DFT results

compound; case; functional; remark; mean optical dielectric constant
t-Hf0.5Zr0.5O2 (space group P42/nmc) co-doped with 3.12% Y and 3.12% Gd on cation sites plus 1.56% compensating V_O per O site; stress-free, one quasi-random Hf15Zr15YGdO63 cell; LDA; not checked against measurements; 5.35
(Lu, Nb)-codoped t-ZrO2 (P42/nmc) with dopants on 3.12% and 3.12% of cation sites, respectively; stress-free, one quasi-random Zr30LuNbO64 cell; LDA; not checked against measurements; 5.61
monoclinic (P21/c) Hf0.5Zr0.5O2 with Sm on 6.25% of the cation sites and compensating vacancies on 1.56% of the O sites; stress-free, one quasi-random Hf15Zr15Sm2O63 cell; LDA; not checked against measurements; 5.06
Sr-doped polar orthorhombic ZrO2 (Pca2₁) with Sr on 6.25% of cation sites, compensating vacancies on 3.12% of O sites, and the dopants filling adjacent cation planes normal to b in turn; stress-free, Zr30Sr2O62 cell; r2SCAN; not checked against measurements; 4.89
P21/c-phase HfO2 with 6.25% of the cation sites taken by Al and 3.12% of the anion sites taken by F; stress-free, one quasi-random Hf30Al2O62F2 cell; HSE06; not checked against measurements; 4.15
tetragonal (P42/nmc) phase of Hf0.5Zr0.5O2 doped with Sc on 6.25% of cation sites, with 1.56% of the O sites vacant for charge compensation; clamped to the polar phase's (111) plane at +1% biaxial strain, in its own lowest orientation, one quasi-random Hf15Zr15Sc2O63 cell; r2SCAN; "not checked against measurements; the tetragonal cell is distorted, and is tetragonal only on average"; 4.83
Er-doped m-Hf0.5Zr0.5O2 (P21/c), 18.8 cat% Er, with 4.69% compensating O vacancies; stress-free, one quasi-random Hf13Zr13Er6O61 cell; r2SCAN; not checked against measurements; 4.49
tetragonal (P42/nmc) phase of ZrO2 doped with Ca on 3.12% of cation sites, with 1.56% of the O sites vacant for charge compensation; clamped to the polar phase's (111) plane at -3% biaxial strain, in its own lowest orientation, one quasi-random Zr31CaO63 cell; PBEsol; "not checked against measurements; the tetragonal cell is distorted, and is tetragonal only on average"; 5.30
tetragonal P42/nmc ZrO2 with Si substituting 18.8% of the cations; stress-free, one quasi-random Zr26Si6O64 cell; r2SCAN; "not checked against measurements; the tetragonal cell is distorted, and is tetragonal only on average"; 4.70
(Ca, Mo)-codoped t-ZrO2 (P42/nmc) with dopants on 3.12% and 3.12% of cation sites, respectively; stress-free, one quasi-random Zr30CaMoO64 cell; r2SCAN+rVV10; not checked against measurements; 5.11
tetragonal (P42/nmc) Hf0.5Zr0.5O2 with Ga on 6.25% of the cation sites and compensating vacancies on 1.56% of the O sites; clamped to the polar phase's (111) plane at 0% biaxial strain, in its own lowest orientation, one quasi-random Hf15Zr15Ga2O63 cell; LDA; not checked against measurements; 5.32
polar orthorhombic (Pca21) Hf0.5Zr0.5O2 with S on 3.12% of the anion sites; stress-free, one quasi-random Hf16Zr16O62S2 cell; PBEsol; not checked against measurements; 5.58
vacancy-compensated Ca-doped Pca2₁ Hf0.25Zr0.75O2, Ca on 3.12% of cation sites and vacancies on 1.56% of O sites; stress-free, one quasi-random Zr24Hf7CaO63 cell; r2SCAN; not checked against measurements; 4.89
vacancy-compensated Er-doped Pca2₁ Hf0.5Zr0.5O2, Er on 6.25% of cation sites and vacancies on 1.56% of O sites; stress-free, one quasi-random Hf15Zr15Er2O63 cell; HSE06; not checked against measurements; 4.49
tetragonal (P42/nmc) HfO2 with Mg on 3.12% of the cation sites and compensating vacancies on 1.56% of the O sites; clamped to the polar phase's (111) plane at +3% biaxial strain, in its own lowest orientation, one quasi-random Hf31MgO63 cell; LDA; "not checked against measurements; the tetragonal cell is distorted, and is tetragonal only on average"; 5.01
tetragonal (P42/nmc) HfO2 with Be on 3.12% of the cation sites and compensating vacancies on 1.56% of the O sites; clamped to the polar phase's (001) plane at -2% biaxial strain, in its own lowest orientation, one quasi-random Hf31BeO63 cell; r2SCAN; "not checked against measurements; the tetragonal cell is distorted, and is tetragonal only on average"; 4.66
tetragonal (P42/nmc) phase of ZrO2 doped with Cd on 9.38% of cation sites, with 4.69% of the O sites vacant for charge compensation; stress-free, one quasi-random Zr29Cd3O61 cell; r2SCAN; "not checked against measurements; the tetragonal cell is distorted, and is tetragonal only on average"; 4.99
monoclinic (P21/c) HfO2 with Zr on 25% of the cation sites, with the dopants filling adjacent cation planes in turn, normal to the polar phase's b axis; stress-free, Hf24Zr8O64 cell; HSE06; not checked against measurements; 4.33
P21/c-phase HfO2 with 6.25% of the cation sites taken by La and 3.12% of the anion sites taken by F; stress-free, one quasi-random Hf30La2O62F2 cell; PBEsol; not checked against measurements; 4.86
Al,Ti-codoped polar orthorhombic (Pca2_1) Hf0.5Zr0.5O2 with Al on 12.5% and Ti on 6.25% of the cation sites and compensating vacancies on 3.12% of the O sites; stress-free, one quasi-random Hf13Zr13Al4Ti2O62 cell; r2SCAN+rVV10; "not checked against measurements; a more distorted form of the stress-free polar phase is lower"; 4.72
tetragonal (P42/nmc) ZrO2 with Ba on 3.12% of the cation sites and compensating vacancies on 1.56% of the O sites; clamped to the polar phase's (111) plane at +3% biaxial strain, in its own lowest orientation, one quasi-random Zr31BaO63 cell; r2SCAN; "not checked against measurements; the tetragonal cell is distorted, and is tetragonal only on average"; 4.91
Pca2₁ Hf0.5Zr0.5O2 with In on 6.25% and Ta on 6.25% of the cation sites; stress-free, one quasi-random Hf14Zr14In2Ta2O64 cell; r2SCAN; not checked against measurements; 4.90
t-Hf0.5Zr0.5O2 (space group P42/nmc) co-doped with 6.25% La and 3.12% Si on cation sites plus 1.56% compensating V_O per O site; stress-free, one quasi-random Zr15Hf14La2SiO63 cell; r2SCAN; "not checked against measurements; the tetragonal cell is distorted, and is tetragonal only on average"; 4.81
(La, P) co-doped monoclinic HfO2 (P21/c) with 9.38% La and 9.38% P on the cation sites; stress-free, one quasi-random Hf26La3P3O64 cell; r2SCAN; not checked against measurements; 4.32